Simulation summary

| Crystal | Symmetry | Method | Result |
|---|---|---|---|
| LaLi2As2 | I4/mmm | DFT (PBE) | average volume per atom 19.9 Å3/atom |
| rubidium hexafluoroplumbate(IV) | Fm-3m | DD-r2SCANH with spin-orbit coupling | calculated energy band gap 8.90 eV |
| BiBeBa2N | Cmcm | DFT (r2SCAN) | average volume per atom 37.6 Å3/atom |
| β1-ThK2F6 | - | r2SCAN0 | ΔH_f -3.99 eV per atom |
| As4S7 | Cm | r2SCAN+D4 | average volume per atom 28.6 Å3/atom |
| PtNa2C2 | P-3m1 | DFT (PBE) | magnetic moment 0.00 μB per atom |
| BaSi2S5 | Fd-3m | DFT (r2SCAN) | magnetic moment 0.00 μB per atom |
| RbCs2Cl3 | P4/mmm | DFT (r2SCAN) | high-frequency dielectric constant ε_∞ (r2SCAN) 2.72 |